Compound & Space group & Functional & Formation energy [eV/atom] \\
\hline
Ba2Ac2Fe4O11 & Cmmm & r2SCAN+U & -2.6 \\
monoclinic lithium cerium actinium selenide Li$_2$CeAcSe$_4$ & P2/m & r2SCAN+rVV10 & -1.9 \\
tetragonal Br$_2$Ca$_2$Cu$_2$O$_4$Yb & I4/mmm & r2SCAN+rVV10 & -2.2 \\
tetragonal YZn$_4$ intermetallic & I4/mmm & r²SCAN & -0.4 \\
K4U3TiN8 & C2 & r²SCAN & -1.2 \\
hexagonal BaRu$_2$Ga$_9$ intermetallic & P6/mmm & r²SCAN & -0.4 \\
tetragonal calcium zinc silicide Ca$_2$Zn$_5$Si$_3$ & P-4m2 & r²SCAN & -0.2 \\
rhombohedral Hf$_2$Be$_{17}$ intermetallic & R-3m & r²SCAN & -0.2 \\
monoclinic potassium erbium scandium selenide K$_3$Er$_2$ScSe$_6$ & C2/m & r2SCAN+rVV10 & -2.0 \\
Y6BSe3S2 & C2/m & r²SCAN & -1.9 \\
Na2LiPuBr6 & R3 & r2SCAN+U & -1.8 \\
monoclinic lithium magnesium rhenium oxide Li$_4$MgReO$_6$ & C2 & r²SCAN & -2.2 \\
Sr2NH & Fd-3m & r²SCAN & -0.8 \\
orthorhombic Ba$_2$CaPt intermetallic & Pnna & r²SCAN & -0.6 \\
tetragonal K$_5$PPo & P4/mmm & r2SCAN+rVV10 & -0.7 \\
orthorhombic sodium thallium lanthanum fluoride Na$_2$TlLaF$_8$ & Pmmm & r²SCAN & -3.2 \\
orthorhombic barium indium molybdenum oxide Ba$_3$In$_2$MoO$_9$ & Immm & r²SCAN & -2.5 \\
VMnAl & P4/nmm & r²SCAN & -0.2 \\
Sr3CaCu4O8 & Pmmm & r2SCAN+U & -2.0 \\
tetragonal cobalt manganese iron nitride CoMn$_2$FeN$_4$ & I-4 & r²SCAN & -0.3 \\
hexagonal zirconium copper germanide Zr$_3$Cu$_4$Ge$_2$ & P-62m & r²SCAN & -0.5 \\
triclinic C$_{17}$H$_8$Br$_2$F$_4$O$_2$ & P-1 & r2SCAN+rVV10 & -0.3 \\
Ba3BiRuIrO9 & Cc & r²SCAN & -2.0 \\
NaGeVS3 & P21/m & r2SCAN+rVV10 & -1.0 \\
tetragonal N$_4$O$_3$Si$_3$Y$_2$ & P-42$_1$m & r²SCAN & -2.3 \\
tetragonal ScTaFeCo intermetallic & P4mm & r²SCAN & -0.2 \\
K2PdF5 & P4/mmm & r²SCAN & -2.3 \\
tetragonal Ca$_2$Mg intermetallic & I4/mmm & r²SCAN & 0.0 \\
orthorhombic La$_3$FeBi intermetallic & Amm2 & r2SCAN+rVV10 & -0.4 \\
SrRhGa11 & C2/m & r²SCAN & -0.2 \\
hexagonal FKSeZn & P6$_3$mc & r²SCAN & -1.9 \\
triclinic palladium selenide Pd$_{13}$Se$_2$ & P-1 & r²SCAN & -0.1 \\